Simulation summary

Within PBEsol on r²SCAN+rVV10 geometries, a slab model of the orthorhombic Pca21 Hf0.5Zr0.5O2 (100) surface (free-standing, 4 cation layers) (polar axis along c, alternating Hf and Zr planes, clean surfaces) (remark: not checked against measurements) is found to have an energy of the crystal that it was cut from relative to the bulk monoclinic (P21/c) phase of 55.2 meV per cation.
a free-standing (110) film of 3 cation layers cut from polar orthorhombic (Pca21) HfO2 (polar axis c, bare) was studied in LDA on r²SCAN+rVV10 geometries (remark: not checked against measurements), where its energy of the crystal that it was cut from relative to the bulk monoclinic (P21/c) phase equals 48.6 meV per cation.
a slab model of the orthorhombic Pca21 ZrO2 (111) surface (free-standing, 5 cation layers) (polar axis [001], NH3-covered surfaces (1 NH3/46 Å² each)) was studied in one-shot HSE06 on r²SCAN+rVV10 orbitals and geometries (remark: not checked against measurements), where its energy of the crystal that it was cut from relative to the bulk monoclinic (P21/c) phase equals 62.4 meV per cation.